Simulation summary

At the PBEsol, with HSE06's band energies level, Ag2S3 in #43 shows an electron momentum relaxation time of 10 fs, an electron mobility μ_e along the most favorable axis, from full electron–phonon matrix elements of 34 cm²/Vs, a magnitude of the thermoelectric power α for electron doping of 10¹⁸ cm⁻³ within that model of 510 uV/K, a conduction-band density-of-states mass from the HSE06 band structure of 1.46 m₀ and an n-type weighted mobility μ_n(m_d*/m_0)^(3/2) of 42 cm²/Vs.